DFT results

r2SCAN gives an In atom (neighbours O at 2.03, 2.03, 2.07 and 2.29 Å; nearest metal Ga at 3.23 Å; 2.6 Å from the defect) at an O vacancy (charge +1; the missing O was bonded to 2 In and 1 Ga; nearest metals Ga at 1.9 Å, In at 2.2 Å, In at 2.6 Å, In at 3.5 Å and In at 3.7 Å) in amorphous In-Ga-Zn-O (In:Ga:Zn = 3:1:1) (remark: not checked against measurements; a learned potential made the glass; it may ionize in a larger cell; this method's Ga and In couplings were 30 to 70% too small in two measured radicals; the isotropic part lacks core polarization; this form is never the stable one in HSE06) an isotropic hyperfine interaction with the indium-115 nucleus of 235 MHz, a principal value of A(¹¹⁵In) with the smallest magnitude of 233 MHz, a principal value of A(¹¹⁵In) with the second-largest magnitude of 234 MHz and a ¹¹⁵In hyperfine coupling tensor principal component (largest in magnitude) of 238 MHz. r2SCAN gives an In atom (neighbours O at 2.11, 2.18, 2.19, 2.19, 2.28 and 2.52 Å; nearest metal Zn at 3.03 Å; 4.16 Å from the defect) at interstitial H (charge 0; as H on metal; nearest metals Zn at 1.7 Å, In at 2.2 Å, Zn at 2.6 Å, Ga at 3.0 Å and Ga at 3.2 Å) in amorphous In-Ga-Zn oxide (In:Ga:Zn = 5:1:3) (remark: a learned potential made the glass; the structure isn't a minimum in HSE06; this method's Ga and In couplings were 30 to 70% too small in two measured radicals; the isotropic part lacks core polarization; this form is never the stable one in HSE06) an isotropic hyperfine interaction with the indium-115 nucleus of -30.7 MHz, a principal value of A(¹¹⁵In) with the smallest magnitude of -27.2 MHz, a principal value of A(¹¹⁵In) with the second-largest magnitude of -32.2 MHz and a ¹¹⁵In hyperfine coupling tensor principal component (largest in magnitude) of -32.6 MHz. HSE06 on r2SCAN geometries gives the metal with the most spin at an O vacancy (charge +1) in amorphous In-Ga-Zn oxide (In:Ga:Zn = 4:2:3) (remark: not checked against measurements; a learned potential made the glass; this method's Ga and In couplings were 30 to 70% too small in two measured radicals; the isotropic part lacks core polarization; such forms are almost never the stable ones; most sites may ionize in a larger cell) an isotropic ¹¹⁵In hyperfine coupling (mean over 10 sites where that is In) of 3065 MHz, a ¹¹⁵In isotropic hyperfine parameter a_iso (lower end of the range over 10 sites where that metal is In) of 1404 MHz, an isotropic hyperfine coupling constant (hfcc) of indium-115, maximum for the 10 sites in which that atom is indium of 6028 MHz and a scatter (1σ) of the isotropic ¹¹⁵In hyperfine coupling (over 10 sites where that is In) of 1286 MHz. HSE06 on r2SCAN geometries predicts that an In atom (neighbours O at 2.04 and 2.05 Å; nearest metal Zn at 3.19 Å; 2.96 Å from the defect) with the most spin in its sphere at an O vacancy holding one H (charge 0; as H on metal; the missing O was bonded to 2 In and 1 Ga; nearest metals Ga at 1.8 Å, In at 2.0 Å, In at 3.0 Å, Zn at 3.1 Å and In at 3.8 Å) in amorphous InGaZnO4 of low density (4.75 g/cm³) (remark: not checked against measurements; a learned potential made the glass; this method's Ga and In couplings were 30 to 70% too small in two measured radicals; the isotropic part lacks core polarization; this form is never the stable one in HSE06) has an isotropic hyperfine interaction with the indium-115 nucleus of 6785 MHz, a principal value of A(¹¹⁵In) with the smallest magnitude of 6657 MHz, a principal value of A(¹¹⁵In) with the second-largest magnitude of 6690 MHz and a ¹¹⁵In hyperfine coupling tensor principal component (largest in magnitude) of 7010 MHz. r2SCAN predicts that an In atom (neighbours O at 2.09, 2.10, 2.22, 2.42 and 2.47 Å; nearest metal Zn at 3.14 Å; 2.26 Å from the defect) with the most spin in its sphere at an O vacancy (charge +1; the missing O was bonded to 1 In, 1 Ga and 1 Zn; nearest metals In at 2.3 Å, Zn at 2.3 Å, Ga at 2.6 Å, Zn at 3.2 Å and Ga at 3.6 Å) in amorphous In-Ga-Zn-O (In:Ga:Zn = 1:3:2) (remark: not checked against measurements; a learned potential made the glass; it may ionize in a larger cell; this method's Ga and In couplings were 30 to 70% too small in two measured radicals; the isotropic part lacks core polarization; this form is never the stable one in HSE06) has an isotropic hyperfine interaction with the indium-115 nucleus of 2252 MHz, a principal value of A(¹¹⁵In) with the smallest magnitude of 2195 MHz, a principal value of A(¹¹⁵In) with the second-largest magnitude of 2202 MHz and a ¹¹⁵In hyperfine coupling tensor principal component (largest in magnitude) of 2359 MHz. r2SCAN predicts that an In atom (neighbours O at 2.07, 2.15, 2.16, 2.19 and 2.30 Å; nearest metal Ga at 3.08 Å; 4.47 Å from the defect) at interstitial H (charge 0; as H on metal; nearest metals Ga at 1.9 Å, Ga at 2.5 Å, In at 2.7 Å, Ga at 2.7 Å and In at 2.7 Å) in a-InGaO (In:Ga = 1:1) (remark: a learned potential made the glass; this method's Ga and In couplings were 30 to 70% too small in two measured radicals; the isotropic part lacks core polarization; this form is never the stable one in HSE06) has an isotropic hyperfine interaction with the indium-115 nucleus of 78.5 MHz, a principal value of A(¹¹⁵In) with the smallest magnitude of 73.8 MHz, a principal value of A(¹¹⁵In) with the second-largest magnitude of 74.1 MHz and a ¹¹⁵In hyperfine coupling tensor principal component (largest in magnitude) of 87.5 MHz. r2SCAN predicts that an In atom (neighbours O at 2.07, 2.12, 2.12, 2.18 and 2.18 Å; nearest metal Zn at 2.91 Å; 4.66 Å from the defect) at an O vacancy holding one H (charge 0; as H on metal; the missing O was bonded to 1 Ga and 3 Zn; nearest metals Zn at 1.8 Å, Ga at 1.8 Å, Zn at 2.9 Å, Zn at 3.4 Å and Zn at 3.4 Å) in amorphous In-Ga-Zn oxide (In:Ga:Zn = 1:1:2) (remark: not checked against measurements; a learned potential made the glass; this method's Ga and In couplings were 30 to 70% too small in two measured radicals; the isotropic part lacks core polarization; this form is never the stable one in HSE06) has an isotropic hyperfine interaction with the indium-115 nucleus of 49.8 MHz, a principal value of A(¹¹⁵In) with the smallest magnitude of 47.1 MHz, a principal value of A(¹¹⁵In) with the second-largest magnitude of 47.8 MHz and a ¹¹⁵In hyperfine coupling tensor principal component (largest in magnitude) of 54.6 MHz. r2SCAN gives an In atom (neighbours O at 2.07, 2.18, 2.19, 2.19, 2.32 and 2.52 Å; nearest metal Zn at 2.98 Å; 4.1 Å from the defect) at an O vacancy (charge +1; the missing O was bonded to 1 Ga and 2 Zn; nearest metals Ga at 1.7 Å, Zn at 2.0 Å, Zn at 2.1 Å, Zn at 3.0 Å and Ga at 3.5 Å) in amorphous In-Ga-Zn-O (In:Ga:Zn = 2:1:3) (remark: not checked against measurements; a learned potential made the glass; this method's Ga and In couplings were 30 to 70% too small in two measured radicals; the isotropic part lacks core polarization; this form is never the stable one in HSE06) an isotropic hyperfine interaction with the indium-115 nucleus of 67.2 MHz, a principal value of A(¹¹⁵In) with the smallest magnitude of 66.2 MHz, a principal value of A(¹¹⁵In) with the second-largest magnitude of 66.4 MHz and a ¹¹⁵In hyperfine coupling tensor principal component (largest in magnitude) of 69.1 MHz. LAK on r2SCAN geometries predicts that an In atom (neighbours O at 2.08, 2.09, 2.13, 2.15 and 2.15 Å; nearest metal Zn at 2.88 Å; 4.83 Å from the defect) at an O vacancy (charge +1; the missing O was bonded to 1 In and 2 Zn; nearest metals Zn at 1.6 Å, Zn at 1.7 Å, Zn at 2.7 Å, In at 3.0 Å and In at 3.1 Å) in amorphous In-Ga-Zn oxide (In:Ga:Zn = 1:1:4) (remark: not checked against measurements; a learned potential made the glass; it may ionize in a larger cell; the isotropic part lacks core polarization; this form is never the stable one in HSE06) has an isotropic hyperfine interaction with the indium-115 nucleus of 47.8 MHz, a principal value of A(¹¹⁵In) with the smallest magnitude of 46.9 MHz, a principal value of A(¹¹⁵In) with the second-largest magnitude of 47.2 MHz and a ¹¹⁵In hyperfine coupling tensor principal component (largest in magnitude) of 49.5 MHz. r2SCAN gives an In atom (neighbours O at 2.13, 2.14, 2.23, 2.23, 2.25 and 2.43 Å; nearest metal Zn at 3.29 Å; 3.11 Å from the defect) at interstitial H (charge 0; as H on metal; nearest metals Ga at 1.8 Å, Zn at 2.6 Å, Zn at 2.7 Å, Ga at 2.7 Å and In at 3.1 Å) in amorphous In-Ga-Zn-O (In:Ga:Zn = 5:1:6) (remark: a learned potential made the glass; this method's Ga and In couplings were 30 to 70% too small in two measured radicals; the isotropic part lacks core polarization; this form is never the stable one in HSE06) an isotropic hyperfine interaction with the indium-115 nucleus of -47.4 MHz, a principal value of A(¹¹⁵In) with the smallest magnitude of -46.0 MHz, a principal value of A(¹¹⁵In) with the second-largest magnitude of -46.3 MHz and a ¹¹⁵In hyperfine coupling tensor principal component (largest in magnitude) of -49.9 MHz. HSE06 on r2SCAN geometries predicts that an In atom (neighbours O at 2.06, 2.09, 2.10, 2.10 and 2.32 Å; nearest metal Zn at 2.85 Å; 2.62 Å from the defect) at interstitial H (charge 0; as H on metal; nearest metals Zn at 2.2 Å, In at 2.5 Å, In at 2.6 Å, In at 2.9 Å and Zn at 3.0 Å) in a-InZnO (In:Zn = 1:2) (remark: a learned potential made the glass; the structure isn't a minimum in HSE06; this method's Ga and In couplings were 30 to 70% too small in two measured radicals; the isotropic part lacks core polarization; this form is never the stable one in HSE06) has an isotropic hyperfine interaction with the indium-115 nucleus of -68.5 MHz, a principal value of A(¹¹⁵In) with the smallest magnitude of -67.8 MHz, a principal value of A(¹¹⁵In) with the second-largest magnitude of -68.4 MHz and a ¹¹⁵In hyperfine coupling tensor principal component (largest in magnitude) of -69.4 MHz. LAK on r2SCAN geometries gives an In atom (neighbours O at 2.02, 2.10, 2.11, 2.20 and 2.27 Å; nearest metal Ga at 3.17 Å; 5.28 Å from the defect) at an O vacancy (charge +1; the missing O was bonded to 1 In and 2 Ga; nearest metals Ga at 2.1 Å, Ga at 2.5 Å, In at 2.6 Å, In at 3.3 Å and Ga at 3.3 Å) in a-InGaO (In:Ga = 2:1) (remark: not checked against measurements; a learned potential made the glass; it may ionize in a larger cell; the isotropic part lacks core polarization; this form is never the stable one in HSE06) an isotropic hyperfine interaction with the indium-115 nucleus of 204 MHz, a principal value of A(¹¹⁵In) with the smallest magnitude of 201 MHz, a principal value of A(¹¹⁵In) with the second-largest magnitude of 201 MHz and a ¹¹⁵In hyperfine coupling tensor principal component (largest in magnitude) of 210 MHz. HSE06 on r2SCAN geometries gives an In atom (neighbours O at 2.10, 2.13, 2.17, 2.17 and 2.19 Å; nearest metal In at 3.16 Å; 2.13 Å from the defect) at an O vacancy (charge +1; the missing O was bonded to 3 In; nearest metals In at 1.8 Å, In at 2.1 Å, In at 2.3 Å, In at 3.1 Å and Ga at 3.3 Å) in amorphous In-Ga-Zn-O (In:Ga:Zn = 2:1:1) (remark: not checked against measurements; a learned potential made the glass; it may ionize in a larger cell; this method's Ga and In couplings were 30 to 70% too small in two measured radicals; the isotropic part lacks core polarization; this form is never the stable one in HSE06) an isotropic hyperfine interaction with the indium-115 nucleus of 715 MHz, a principal value of A(¹¹⁵In) with the smallest magnitude of 688 MHz, a principal value of A(¹¹⁵In) with the second-largest magnitude of 689 MHz and a ¹¹⁵In hyperfine coupling tensor principal component (largest in magnitude) of 769 MHz. LAK on r2SCAN geometries predicts that an In atom (neighbours O at 2.03, 2.11, 2.14, 2.20 and 2.36 Å; nearest metal Ga at 3.15 Å; 2.75 Å from the defect) at an O vacancy (charge +1; the missing O was bonded to 3 In; nearest metals In at 2.0 Å, In at 2.2 Å, In at 2.8 Å, Ga at 3.3 Å and Ga at 3.9 Å) in amorphous In-Ga-Zn-O (In:Ga:Zn = 1:2:1) (remark: not checked against measurements; a learned potential made the glass; the isotropic part lacks core polarization; this form is never the stable one in HSE06) has an isotropic hyperfine interaction with the indium-115 nucleus of 90.0 MHz, a principal value of A(¹¹⁵In) with the smallest magnitude of 90.0 MHz, a principal value of A(¹¹⁵In) with the second-largest magnitude of 90.0 MHz and a ¹¹⁵In hyperfine coupling tensor principal component (largest in magnitude) of 92.0 MHz. LAK on r2SCAN geometries gives an In atom (neighbours O at 2.03, 2.09, 2.12, 2.18 and 2.32 Å; nearest metal Zn at 3.11 Å; 3.28 Å from the defect) at interstitial H (charge 0; as H on metal; nearest metals Zn at 1.7 Å, Zn at 1.8 Å, In at 2.4 Å, Zn at 3.2 Å and In at 3.3 Å) in a-InZnO (In:Zn = 1:1) (remark: a learned potential made the glass; the structure isn't a minimum in HSE06; the isotropic part lacks core polarization; this form is never the stable one in HSE06) an isotropic hyperfine interaction with the indium-115 nucleus of -51.9 MHz, a principal value of A(¹¹⁵In) with the smallest magnitude of -50.0 MHz, a principal value of A(¹¹⁵In) with the second-largest magnitude of -51.3 MHz and a ¹¹⁵In hyperfine coupling tensor principal component (largest in magnitude) of -54.5 MHz. HSE06 on r2SCAN geometries predicts that an In atom (neighbours O at 2.11, 2.12, 2.16, 2.22 and 2.29 Å; nearest metal In at 3.28 Å; 5.09 Å from the defect) at an O vacancy (charge +1; the missing O was bonded to 2 In and 1 Ga; nearest metals Ga at 1.9 Å, In at 2.7 Å, Ga at 3.0 Å, Ga at 3.2 Å and In at 3.2 Å) in a-InGaO (In:Ga = 1:2) (remark: not checked against measurements; a learned potential made the glass; it may ionize in a larger cell; this method's Ga and In couplings were 30 to 70% too small in two measured radicals; the isotropic part lacks core polarization; this form is never the stable one in HSE06) has an isotropic hyperfine interaction with the indium-115 nucleus of 177 MHz, a principal value of A(¹¹⁵In) with the smallest magnitude of 176 MHz, a principal value of A(¹¹⁵In) with the second-largest magnitude of 176 MHz and a ¹¹⁵In hyperfine coupling tensor principal component (largest in magnitude) of 179 MHz. r2SCAN predicts that an In atom (neighbours O at 2.10, 2.10, 2.11, 2.17 and 2.32 Å; nearest metal Zn at 3.08 Å; 5.3 Å from the defect) at an O vacancy (charge +1; the missing O was bonded to 3 In; nearest metals In at 2.1 Å, In at 2.2 Å, In at 2.6 Å, In at 3.3 Å and Zn at 3.5 Å) in amorphous In-Ga-Zn-O (In:Ga:Zn = 2:1:2) (remark: not checked against measurements; a learned potential made the glass; this method's Ga and In couplings were 30 to 70% too small in two measured radicals; the isotropic part lacks core polarization; this form is never the stable one in HSE06) has an isotropic hyperfine interaction with the indium-115 nucleus of 60.4 MHz, a principal value of A(¹¹⁵In) with the smallest magnitude of 59.5 MHz, a principal value of A(¹¹⁵In) with the second-largest magnitude of 59.8 MHz and a ¹¹⁵In hyperfine coupling tensor principal component (largest in magnitude) of 61.9 MHz. LAK on r2SCAN geometries gives an In atom (neighbours O at 2.07, 2.09, 2.10, 2.17 and 2.34 Å; nearest metal Ga at 3.26 Å; 5.02 Å from the defect) at an O vacancy (charge +1; the missing O was bonded to 1 In and 2 Ga; nearest metals Ga at 1.5 Å, Ga at 2.5 Å, In at 2.6 Å, In at 3.4 Å and Ga at 3.6 Å) in a-InGaO (In:Ga = 1:5) (remark: not checked against measurements; a learned potential made the glass; the isotropic part lacks core polarization; this form is never the stable one in HSE06) an isotropic hyperfine interaction with the indium-115 nucleus of 90.0 MHz, a principal value of A(¹¹⁵In) with the smallest magnitude of 87.0 MHz, a principal value of A(¹¹⁵In) with the second-largest magnitude of 87.0 MHz and a ¹¹⁵In hyperfine coupling tensor principal component (largest in magnitude) of 97.0 MHz. LAK on r2SCAN geometries predicts that an In atom (neighbours O at 2.04, 2.08, 2.11 and 2.13 Å; nearest metal Ga at 3.24 Å; 5.83 Å from the defect) at an O vacancy (charge +1; the missing O was bonded to 1 In, 1 Ga and 1 Zn; nearest metals In at 2.2 Å, Ga at 2.5 Å, Zn at 2.6 Å, Zn at 2.7 Å and In at 3.4 Å) in amorphous In-Ga-Zn-O (In:Ga:Zn = 3:2:1) (remark: not checked against measurements; a learned potential made the glass; it may ionize in a larger cell; the isotropic part lacks core polarization; this form is never the stable one in HSE06) has an isotropic hyperfine interaction with the indium-115 nucleus of 177 MHz, a principal value of A(¹¹⁵In) with the smallest magnitude of 176 MHz, a principal value of A(¹¹⁵In) with the second-largest magnitude of 177 MHz and a ¹¹⁵In hyperfine coupling tensor principal component (largest in magnitude) of 179 MHz. r2SCAN predicts that an In atom (neighbours O at 2.16, 2.17, 2.20, 2.24, 2.37 and 2.46 Å; nearest metal In at 3.08 Å; 5.22 Å from the defect) at an O vacancy (charge +1; the missing O was bonded to 2 In and 2 Ga; nearest metals Ga at 1.9 Å, In at 2.0 Å, In at 2.6 Å, Ga at 2.7 Å and Zn at 3.0 Å) in amorphous In-Ga-Zn-O (In:Ga:Zn = 2:3:1) (remark: not checked against measurements; a learned potential made the glass; this method's Ga and In couplings were 30 to 70% too small in two measured radicals; the isotropic part lacks core polarization; this form is never the stable one in HSE06) has an isotropic hyperfine interaction with the indium-115 nucleus of 36.0 MHz, a principal value of A(¹¹⁵In) with the smallest magnitude of 35.3 MHz, a principal value of A(¹¹⁵In) with the second-largest magnitude of 35.4 MHz and a ¹¹⁵In hyperfine coupling tensor principal component (largest in magnitude) of 37.5 MHz. HSE06 on r2SCAN geometries predicts that an In atom (neighbours O at 2.09, 2.10, 2.17, 2.22, 2.23 and 2.62 Å; nearest metal Zn at 2.97 Å; 5.44 Å from the defect) at an O vacancy (charge +1; the missing O was bonded to 2 In and 2 Zn; nearest metals In at 1.8 Å, Zn at 2.3 Å, Zn at 2.6 Å, In at 2.6 Å and Zn at 3.3 Å) in amorphous In-Zn oxide (In:Zn = 2:1) (remark: not checked against measurements; a learned potential made the glass; it may ionize in a larger cell; this method's Ga and In couplings were 30 to 70% too small in two measured radicals; the isotropic part lacks core polarization; this form is never the stable one in HSE06) has an isotropic hyperfine interaction with the indium-115 nucleus of 58.4 MHz, a principal value of A(¹¹⁵In) with the smallest magnitude of 57.3 MHz, a principal value of A(¹¹⁵In) with the second-largest magnitude of 57.4 MHz and a ¹¹⁵In hyperfine coupling tensor principal component (largest in magnitude) of 60.3 MHz. r2SCAN predicts that an In atom (neighbours O at 2.04, 2.05 and 2.09 Å; nearest metal Ga at 3.31 Å; 1.66 Å from the defect) with the most spin in its sphere at an O vacancy (charge +1; the missing O was bonded to 3 In; nearest metals In at 1.7 Å, In at 2.2 Å, In at 2.3 Å, In at 3.2 Å and In at 3.6 Å) in amorphous In-Ga-Zn oxide (In:Ga:Zn = 10:1:1) (remark: not checked against measurements; a learned potential made the glass; this method's Ga and In couplings were 30 to 70% too small in two measured radicals; the isotropic part lacks core polarization; this form is never the stable one in HSE06) has an isotropic hyperfine interaction with the indium-115 nucleus of 3409 MHz, a principal value of A(¹¹⁵In) with the smallest magnitude of 3309 MHz, a principal value of A(¹¹⁵In) with the second-largest magnitude of 3311 MHz and a ¹¹⁵In hyperfine coupling tensor principal component (largest in magnitude) of 3608 MHz. LAK on r2SCAN geometries predicts that an In atom (neighbours O at 2.00, 2.03, 2.08, 2.36 and 2.45 Å; nearest metal Ga at 3.01 Å; 4.17 Å from the defect) at interstitial H (charge 0; as H on metal; nearest metals Zn at 1.7 Å, Zn at 1.8 Å, Ga at 2.9 Å, Ga at 3.0 Å and In at 3.1 Å) in amorphous In-Ga-Zn-O (In:Ga:Zn = 1:4:1) (remark: a learned potential made the glass; the structure isn't a minimum in HSE06; the isotropic part lacks core polarization; this form is never the stable one in HSE06) has an isotropic hyperfine interaction with the indium-115 nucleus of -29.4 MHz, a principal value of A(¹¹⁵In) with the smallest magnitude of -27.5 MHz, a principal value of A(¹¹⁵In) with the second-largest magnitude of -30.0 MHz and a ¹¹⁵In hyperfine coupling tensor principal component (largest in magnitude) of -30.8 MHz. r2SCAN predicts that an In atom (neighbours O at 2.10, 2.11, 2.17, 2.19 and 2.44 Å; nearest metal In at 3.23 Å; 3.72 Å from the defect) at an O vacancy (charge +1; the missing O was bonded to 4 In; nearest metals In at 2.0 Å, In at 2.2 Å, In at 2.3 Å, In at 3.0 Å and Ga at 3.2 Å) in a-InGaO (In:Ga = 3:1) (remark: not checked against measurements; a learned potential made the glass; it may ionize in a larger cell; this method's Ga and In couplings were 30 to 70% too small in two measured radicals; the isotropic part lacks core polarization; this form is never the stable one in HSE06) has an isotropic hyperfine interaction with the indium-115 nucleus of 179 MHz, a principal value of A(¹¹⁵In) with the smallest magnitude of 178 MHz, a principal value of A(¹¹⁵In) with the second-largest magnitude of 178 MHz and a ¹¹⁵In hyperfine coupling tensor principal component (largest in magnitude) of 181 MHz.